DFT results

With r2SCAN+rVV10, we obtain for KLu5S8 [C2/m] a conduction-band effective mass along b of 0.26 m_0, an electron effective mass at 31° from the normal to the ab plane of 1.1 m_0 and an electron effective mass me* at 9° to [10−1] of 1.8 m_0.

Calculations on Ba2LaZnSe5 [Cmc21] with r2SCAN+rVV10 yield a conduction-band effective mass along b of 5.8 m_0, an electron effective mass along c of 8.3 m_0 and an electron m* (∥ a) of 15 m_0.

Calculations on Ga4SnSe7 [Pc] with r2SCAN+rVV10 yield an electron m* (∥ a) of 0.20 m_0, a conduction-band effective mass along b of 0.26 m_0 and a conduction-band effective mass normal to the (001) plane of 1.7 m_0.

Calculations on InGaO3 [R-3] with r2SCAN yield an effective mass of electrons in the (001) plane of 0.22 m_0 and an electron effective mass along c of 0.22 m_0.

With r2SCAN+rVV10, we obtain for HgC4N2H4Br2 [Imma] an electron m* (∥ a) of 1.6 m_0, a conduction-band effective mass along b of 2.9 m_0 and an electron effective mass along c of 10 m_0.

Calculations on SrCrSi4O10 [P4/ncc] with r2SCAN+U yield an effective mass of electrons in the (001) plane of 0.68 m_0 and an electron effective mass along c of 0.64 m_0.

Calculations on Ca2VF8 [C2/m] with r2SCAN+U yield an electron mass 2° off the c-axis of 12 m_0, a CB effective mass me* at 2° from the a* direction of 27 m_0 and a conduction-band effective mass along b of 40 m_0.

Calculations on KCuNiF6 [Ima2] with r2SCAN+U yield an electron effective mass along c of 2.1 m_0, an electron m* (∥ a) of 13 m_0 and a conduction-band effective mass along b of 13 m_0.

Calculations on VTc2O8 [C2/m] with r2SCAN+rVV10 yield a CB effective mass me* at 3° from the a* direction of 0.63 m_0, a conduction-band effective mass along b of 0.94 m_0 and an electron mass 3° off the c-axis of 22 m_0.

With r2SCAN, we obtain for Na3AuH4 [Pmn21] an electron m* (∥ a) of 0.43 m_0, a conduction-band effective mass along b of 0.63 m_0 and an electron effective mass along c of 0.92 m_0.

With r2SCAN, we obtain for MnGa2Se2S2 [P1] an electron m* at 7° relative to the a axis of 1.0 m_0, an electron effective mass me* at 14° to [1−11] of 1.5 m_0 and an electron effective mass me* at 20° to [111] of 2.1 m_0.

With r2SCAN+rVV10, we obtain for C14H9IN2 [P-1] an electron m* (∥ a) of 2.4 m_0, an effective electron mass at 18° to the b* axis of 14 m_0 and an electron mass 18° off the c-axis of 30 m_0.